Compound  Symmetry  System  Theory  Remark  Result
calcium silver sulfide (CaAg2S2)  I41/amd  (2 1 1) slab  DFT (r2SCAN)  -  surface energy 0.55 J m⁻²
zirconium nickel silicide (ZrNiSi)  Pnma  (2 0 1) slab, spin-unpolarized  DFT (r2SCAN)  -  electron work function 3.75 eV
LiCrB2O4F2  C2/c  -  r²SCAN+U  -  magnetic moment per atom 0.00 μ_B/atom
ScTh3P2O3N  Imm2  -  hybrid DFT (HSE06)  -  computed energy band gap 1.12 eV
lithium indium aluminum telluride (Li2InAlTe4)  I-4  -  r²SCAN+rVV10  -  magnetic moment per atom 0.00 μ_B/atom
SrPbLaFeO6  P21  -  r²SCAN+U  -  magnetic moment per atom 0.00 μ_B/atom
Au2Ga2SiO4  P21/c  -  DFT (r2SCAN)  -  heat of formation -1.75 eV per atom
magnesium aluminum selenide (MgAl2Se4)  P-42m  -  r²SCAN+rVV10  -  cell volume per atom 26.4 Å³/atom
NaBeNi4Al6O18  P21/m  -  DFT (r2SCAN)  -  largest atomic magnetic moment 1.95 μB; saturation magnetization 0.00 T; ferromagnetic stabilization energy relative to the lowest competing magnetic order -39 meV per magnetic atom
MnCo2Ga5  R-3m  -  DFT (r2SCAN)  -  cell volume per atom 15.0 Å³/atom
InGa2Ge3  Imm2  -  DFT (r2SCAN)  -  density 5.65 g/cc; signed distance to the hull of all other phases (positive above) 104 meV atom⁻¹; cohesive energy (E_coh) 3.18 eV per atom; total density of states (TDOS) at E_F 0.22 per eV per atom
Ni-Pd compound Ni4Pd5  I4/mmm  -  DFT (r2SCAN)  -  density 10.74 g/cc; signed distance to the hull of all other phases (positive above) 50 meV atom⁻¹; cohesive energy (E_coh) 4.31 eV per atom; total density of states (TDOS) at E_F 1.21 per eV per atom
Co(CO3)F  C2/c  -  r²SCAN+U+rVV10  -  cell volume per atom 10.4 Å³/atom
HgGaTeSeBr  Cm  -  hybrid DFT (HSE06)  -  computed E_g^dir 2.16 eV; computed E_g^SOC 2.02 eV
CdFe2S4  P-3m1  -  r²SCAN+rVV10  -  heat of formation -0.51 eV per atom
platinum tantalum telluride (PtTaTe4)  Pmn21  -  the learned potential PET-MAD, at its own relaxed structure and not DFT's  -  equilibrium volume predicted by a machine-learned interatomic potential 28.61 Å³/atom; formation energy from a machine learning potential at its own optimized geometries -0.382 eV per atom; MLIP energy above competing phases (MLIP-relaxed structures) 62 meV atom⁻¹
Hf-Zn compound HfZn3  Cmcm  (0 1 0) slab  DFT (r2SCAN)  -  electron work function 4.56 eV
manganese vanadium silicide (Mn2VSi)  Fm-3m  j: 1.2, double counting: fixed, bands: r2scan, kelvin: 600  r²SCAN+DMFT at 600 K with J = 1.2 eV and a fixed double counting, paramagnetic  -  DMFT-calculated electronic gap of the paramagnet 0.0 eV; largest PM-state long-lived site magnetic moment along one axis calculated with DMFT 0.59 μB; largest single-axis instantaneous local moment from dynamical mean-field theory 2.14 μB
lithium magnesium hydride (LiMgH3)  Pmma  -  DFT (r2SCAN)  -  density 1.17 g/cc; cohesive energy (E_coh) 2.37 eV per atom
YRuVO6  Cccm  -  DFT (r2SCAN)  -  cell volume per atom 12.0 Å³/atom
Ni-Cu-Sn compound NiCu6Sn  C2/m  -  DFT (r2SCAN)  -  density 9.17 g/cc; signed distance to the hull of all other phases (positive above) 20 meV atom⁻¹; cohesive energy (E_coh) 3.94 eV per atom; total density of states (TDOS) at E_F 0.35 per eV per atom
MgGeBi2  P2/m  -  r²SCAN+rVV10  -  computed energy band gap 0.00 eV
strontium vanadium oxide (Sr2V2O5)  Ama2  -  a test of r²SCAN+U's magnetic order (no splitting calculated)  not an altermagnet, but too close in energy to one to be ranked  mean AM spin splitting at the HSE06 level 0.000 eV
NaTlMgTiNbTe5  Pm  -  DFT (r2SCAN)  the magnetic order is undecided  largest atomic magnetic moment 1.01 μB; saturation magnetization 0.05 T; magnitude of the spin polarisation of the Fermi-level density of states 69 %; ferromagnetic stabilization energy relative to the lowest competing magnetic order 0.0 meV per magnetic atom